Calculated properties

hybrid DFT (HSE06) predicts that In6AlAs6P (R3m) (-1% biaxial strain in the (0001) plane) has a lattice constant a of 4.207 angstrom, a cell parameter along the c axis of 73.30 angstrom, a D_calc of 5.305 g/cc, a mean NN distance of 2.562 angstrom, a minimum distance from As to its nearest neighbors of 2.536 angstrom and a first-shell As bond distance (max.) of 2.647 angstrom.
DFT (r2SCAN) gives Nb2Ti3V4 (P-3m1) (+2% biaxial strain in the (0001) plane) a lattice constant a of 4.762 angstrom, a cell parameter along the c axis of 7.283 angstrom, a D_calc of 6.191 g/cc, a first-shell V bond distance (max.) of 2.869 angstrom and a lattice strain Δd/d0 of the (0001) planes of -2.127 %.